First-principles data

1. monoclinic Co3Cu3Ta2 (Cm): DFT-LDA density of states within about 0.2 eV of the Fermi energy 0.471 states/eV per atom
2. (0 0 1)-oriented orthorhombic CoNi5Pd2 surface (Immm), 7.5 Å thick: r²SCAN density of states within about 0.2 eV of the Fermi energy 1.058 states/eV per atom, spin polarisation in the vicinity of the Fermi level -75.25 %, max. atomic spin moment m_s 1.927 μB
3. monoclinic Mo2ReSSe5 (Cm), nanosheet, 2 layers thick: r2SCAN+D3(BJ) density of states within about 0.2 eV of the Fermi energy 0.561 states/eV per atom
4. monoclinic Ni3W4 (Cm): SOGGA density of states within about 0.2 eV of the Fermi energy 0.913 states/eV per atom
5. tetragonal PdRh2Ru (P4/mmm): r²SCAN density of states within about 0.2 eV of the Fermi energy 1.115 states/eV per atom, average electron speed at the Fermi level 4.551 10⁵ m/s
6. trigonal dititanium carbide (P-3m1): AM05 density of states within about 0.2 eV of the Fermi energy 0.761 states/eV per atom, average electron speed at the Fermi level 2.471 10⁵ m/s
7. rhombohedral Ba4InZn2 (R-3m): MS-PBEl density of states within about 0.2 eV of the Fermi energy 0.894 states/eV per atom
8. Ca3GaIn2Mg3, (10-10)-oriented slab, slab thickness of about 14 Å, indexed in the ordered cell, Ca atoms nearest the surface replaced with Li: HISS (remark: doubtful) density of states within about 0.2 eV of the Fermi energy 0.336 states/eV per atom
9. TaNi (P4/nmm): r²SCAN density of states within about 0.2 eV of the Fermi energy 0.503 states/eV per atom, average electron speed at the Fermi level 4.559 10⁵ m/s
10. (0 1 0)-oriented monoclinic FeLiO6Pb2 surface (C2/c), 7.9 Å thick: r²SCAN (remark: not the ground state) density of states within about 0.2 eV of the Fermi energy 0.101 states/eV per atom, spin polarisation in the vicinity of the Fermi level -31.12 %, max. atomic spin moment m_s 3.233 μB
11. tetragonal AlCa5Mg4 (P4/mmm): DFT-LDA density of states within about 0.2 eV of the Fermi energy 0.815 states/eV per atom
12. RuZn2Si, (10-10) film, about 10 Å thick (on the ordered crystal's own axes), with Co for the outermost Ru: HSE (remark: doubtful) density of states within about 0.2 eV of the Fermi energy 0.283 states/eV per atom
13. (1 1 0)-oriented cubic AgAlHfPd surface (F-43m), 6.8 Å thick: GGA-PBEsol (remark: doubtful) density of states within about 0.2 eV of the Fermi energy 0.717 states/eV per atom
14. AuZn2Ga (P4/mmm): DFT-LDA density of states within about 0.2 eV of the Fermi energy 0.264 states/eV per atom, average electron speed at the Fermi level 10.12 10⁵ m/s
15. monoclinic S4Se4Sn3Ta (Pm), nanosheet, layer number N = 1: DFT-LDA (remark: doubtful) density of states within about 0.2 eV of the Fermi energy 0.237 states/eV per atom
16. (1 1 0)-oriented B2 GaRh surface, 6.4 Å thick: r²SCAN density of states within about 0.2 eV of the Fermi energy 0.493 states/eV per atom
17. orthorhombic Cr5V (Cmmm): r²SCAN density of states within about 0.2 eV of the Fermi energy 0.521 states/eV per atom
18. La2PtAl6Si4 (R-3m), (10-11) surface, 10.8 Å film: HSE density of states within about 0.2 eV of the Fermi energy 0.238 states/eV per atom
19. (1 0 1)-oriented tetragonal NbRh surface (P4/mmm), 9.1 Å thick: HSE12s+SOC density of states within about 0.2 eV of the Fermi energy 0.695 states/eV per atom
20. hexagonal C2CuGaNb4 (P-6m2): r2SCAN-L density of states within about 0.2 eV of the Fermi energy 0.416 states/eV per atom
21. (1 1 0)-oriented tetragonal Fe8Ni surface (I4/mmm), 11.9 Å thick: GGA-PBEsol density of states within about 0.2 eV of the Fermi energy 1.098 states/eV per atom, spin polarisation in the vicinity of the Fermi level -25.45 %, max. atomic spin moment m_s 2.716 μB
22. tetragonal Ge2Rh2Sm (I4/mmm): GGA-PBEsol density of states within about 0.2 eV of the Fermi energy 1.974 states/eV per atom, spin polarisation in the vicinity of the Fermi level 81.32 %, max. atomic spin moment m_s 5.585 μB
23. (0 0 1)-oriented orthorhombic Al6CoGa2 surface (Immm), 18.7 Å thick: r2SCAN+rVV10 density of states within about 0.2 eV of the Fermi energy 0.333 states/eV per atom
24. (1 1 0)-oriented cubic MgRhScZn surface (F-43m), 11.3 Å thick: BLYP density of states within about 0.2 eV of the Fermi energy 0.733 states/eV per atom
25. (11-20)-oriented rhombohedral BaLa3 surface (R-3m), 11.2 Å thick: HSE density of states within about 0.2 eV of the Fermi energy 1.338 states/eV per atom
26. ZrCoSi (Pnma), (001) surface, 14.1 Å film: SG4 density of states within about 0.2 eV of the Fermi energy 0.843 states/eV per atom
27. (1 0 0)-oriented tetragonal LaMgSn surface (P4/nmm), 9.2 Å thick: HISS density of states within about 0.2 eV of the Fermi energy 0.564 states/eV per atom
28. (0001)-oriented rhombohedral AuCo2Sc4 surface (R-3m), 21.3 Å thick: r2SCAN+rVV10 density of states within about 0.2 eV of the Fermi energy 0.551 states/eV per atom
29. (1 0 1)-oriented tetragonal ordered NbW0.2Mo0.8 surface (P4/mmm), 12.5 Å thick: rev-vdW-DF2 (remark: doubtful) density of states within about 0.2 eV of the Fermi energy 0.914 states/eV per atom
30. GaY3Zn2, (110)-oriented slab, around 8 Å in thickness: HSEsol density of states within about 0.2 eV of the Fermi energy 0.559 states/eV per atom
31. CaY2Ru (P4/mmm), (110) surface, 4.8 Å film: r²SCAN density of states within about 0.2 eV of the Fermi energy 1.011 states/eV per atom
32. (0 1 0)-oriented monoclinic BTe4Zr4 surface (C2/m), 3.7 Å thick: GGA-PBEsol density of states within about 0.2 eV of the Fermi energy 0.784 states/eV per atom